| crystal | space group | case | experimental value | theory | result |
|---|---|---|---|---|---|
| triclinic In(OH)3 | P1 | - | In(OH)3 (Im-3): density 4.4 g/cm³ | r²SCAN+rVV10 | crystallographic density Dx 4.08 g/cm^3; E_coh per atom 3.96 eV/atom |
| tetragonal MgV2O4 | I41/a | - | MgV2O4 (magnesiocoulsonite, Fd-3m): density 4.31 g/cm³ | r²SCAN+U | crystallographic density Dx 4.22 g/cm^3 |
| KPd3Br7 | R3 | - | - | r²SCAN+rVV10 | crystallographic density Dx 5.18 g/cm^3; ΔE vs. competing phases 132 meV per atom; E_coh per atom 2.80 eV/atom |
| C2HO2NS2 | P21/c | - | - | r²SCAN+D4 | crystallographic density Dx 1.90 g/cm^3; ΔE vs. competing phases 140 meV per atom |
| orthorhombic RbBi2F7 | Cmm2 | - | - | r²SCAN | crystallographic density Dx 5.86 g/cm^3; ΔE vs. competing phases 27 meV per atom; E_coh per atom 3.84 eV/atom |
| tetragonal KFe2Ni4Se2 | P4/mmm | - | - | GGA-PBE | crystallographic density Dx 6.20 g/cm^3; ΔE vs. competing phases 70 meV per atom; E_coh per atom 4.19 eV/atom; DOS(EF) 0.57 per eV per atom |
| rhombohedral SrLaAsTe | R3m | - | - | r²SCAN+rVV10 | crystallographic density Dx 5.39 g/cm^3; ΔE vs. competing phases 73 meV per atom; E_coh per atom 4.80 eV/atom |
| rhombohedral MnNi6H3 | R3 | - | - | r²SCAN | crystallographic density Dx 8.26 g/cm^3; E_coh per atom 3.85 eV/atom; DOS(EF) 0.812 per eV per atom |
| Sc2FeSi2 | Immm | - | - | r²SCAN | crystallographic density Dx 4.11 g/cm^3; E_coh per atom 5.08 eV/atom; DOS(EF) 0.468 per eV per atom |
| GdMoO4Cl | C2/m | - | - | r²SCAN+rVV10 | crystallographic density Dx 4.77 g/cm^3; E_coh per atom 6.02 eV/atom |
| cubic Th3Pd3Bi4 | I-43d | - | - | GGA-PBE | crystallographic density Dx 11.88 g/cm^3; ΔE vs. competing phases -117 meV per atom; E_coh per atom 4.84 eV/atom |
| orthorhombic HfSnSeS2 | Pnma | - | - | r²SCAN | crystallographic density Dx 5.67 g/cm^3; ΔE vs. competing phases 17 meV per atom; E_coh per atom 4.86 eV/atom |
| K2SrBe2F8 | R-3m | - | - | r²SCAN | crystallographic density Dx 3.28 g/cm^3; ΔE vs. competing phases -3 meV per atom; E_coh per atom 5.00 eV/atom |
| wolframite-type MnMoO4 | P2/c | - | MnMoO4 (monoclinic, C2/m): density 4.05 g/cm³ (298 K) | r²SCAN | crystallographic density Dx 5.32 g/cm^3; E_coh per atom 5.53 eV/atom |
| MnHfO3 | Ibca | - | - | r²SCAN+U | crystallographic density Dx 7.53 g/cm^3; ΔE vs. competing phases 32 meV per atom |
| CsVSe2 | P-1 | - | - | r²SCAN+rVV10 | crystallographic density Dx 4.30 g/cm^3; ΔE vs. competing phases 52 meV per atom; E_coh per atom 3.97 eV/atom |
| rhombohedral Tl3AsSe3 | R3m | - | density 7.83 g/cm³ | r²SCAN+rVV10 | crystallographic density Dx 7.63 g/cm^3; ΔE vs. competing phases -24 meV per atom; E_coh per atom 2.97 eV/atom |
| orthorhombic Co2Mn3O8 | Pmn21 | - | density 5.13 g/cm³ (orthorhombic) | r²SCAN | crystallographic density Dx 5.29 g/cm^3; ΔE vs. competing phases -7 meV per atom; E_coh per atom 5.03 eV/atom |
| trigonal Na3I2Cl | P-3m1 | - | - | r²SCAN+rVV10 | crystallographic density Dx 3.44 g/cm^3; ΔE vs. competing phases 30 meV per atom; E_coh per atom 2.94 eV/atom |
| cubic LiCaBi | F-43m | - | - | r²SCAN+rVV10 | crystallographic density Dx 4.57 g/cm^3; ΔE vs. competing phases 124 meV per atom; E_coh per atom 2.97 eV/atom |
| orthorhombic KNi2AlO6 | Cmcm | - | - | r²SCAN+rVV10 | crystallographic density Dx 3.66 g/cm^3; ΔE vs. competing phases -28 meV per atom; E_coh per atom 4.95 eV/atom |
| GeAsF7 | R3m | - | - | r²SCAN+rVV10 | crystallographic density Dx 3.14 g/cm^3; ΔE vs. competing phases 41 meV per atom; E_coh per atom 3.86 eV/atom |
| Ca2Bi | I4/mmm | - | - | r²SCAN+rVV10 | crystallographic density Dx 4.91 g/cm^3; ΔE vs. competing phases -6 meV per atom; E_coh per atom 3.26 eV/atom |
| Tl2HSBr | P21/m | - | - | r²SCAN+rVV10 | crystallographic density Dx 6.70 g/cm^3; ΔE vs. competing phases 14 meV per atom; E_coh per atom 2.87 eV/atom |
| LiCo2Se2 | P-3m1 | - | - | r²SCAN | crystallographic density Dx 5.33 g/cm^3; ΔE vs. competing phases 138 meV per atom; E_coh per atom 3.69 eV/atom; DOS(EF) 0.26 per eV per atom |
| cubic Ca4Sb3 | I-43d | spin-restricted | - | r²SCAN+rVV10 | crystallographic density Dx 4.17 g/cm^3; E_coh per atom 3.65 eV/atom; DOS(EF) 0.739 per eV per atom |
| γ-VH2 | Fm-3m | spin-restricted | VH2 (Fm-3m): density 4.51 g/cm³, cohesive energy 3.42 eV per atom | r²SCAN | crystallographic density Dx 4.79 g/cm^3; E_coh per atom 3.35 eV/atom; DOS(EF) 0.44 per eV per atom |
| TiS | P63/mmc | no spin | TiS (hexagonal, P63/mmc): density 4.46 g/cm³ (theoretical density) | GGA-PBE | crystallographic density Dx 4.47 g/cm^3; E_coh per atom 5.61 eV/atom; DOS(EF) 0.70 per eV per atom |
| cubic ordered Cs0.5Rb0.5PdF3 | Fm-3m | - | - | r²SCAN | crystallographic density Dx 5.55 g/cm^3; E_coh per atom 3.63 eV/atom |
| Na2ZnSiSe4 | I-4 | - | - | r²SCAN+rVV10 | crystallographic density Dx 3.78 g/cm^3; ΔE vs. competing phases 24 meV per atom; E_coh per atom 3.38 eV/atom |
| Rb2Cr3S4 | Cm | - | - | r²SCAN | crystallographic density Dx 3.32 g/cm^3; ΔE vs. competing phases -5 meV per atom; E_coh per atom 3.73 eV/atom |
| hexagonal Ti6Si2B | P-62m | - | - | r²SCAN | crystallographic density Dx 4.48 g/cm^3; ΔE vs. competing phases -20 meV per atom; E_coh per atom 5.54 eV/atom; DOS(EF) 0.52 per eV per atom |